Computed values

crystal, space group, theory, theoretical smallest direct gap [eV]
Ga1 H6 Pb1 Tl1, "P3m1, no. 156", LDA, 1.189